First-principles data

[LC-ωPBE] Si dangling bond (backed by two Si and one O) near the interface of SiO2 on Si(001) (model 3), 0.7 Å into the Si from interface 2, total charge 0, reaction: Si• + H2O → Si-OH + H (remark: one path at one site in one model; the released atom ends up bonded, not free; an end point may not be fully relaxed; the path dips below its end; not checked against measurements): reaction energy (final less initial state) = -0.78 eV